Simulation summary

[TASK] Ga substituting for Al near the interface of Al2O3 on Al0.25Ga0.75N(0001), 2.2 Å into the amorphous Al2O3 from interface 1, the Ga face, (0001), of Al0.25Ga0.75N against Al2O3, at a site bonded to 5 O (remark: one site in one model; shallow levels aren't counted): stable charge across the gap of Al0.25Ga0.75N = 0.00 e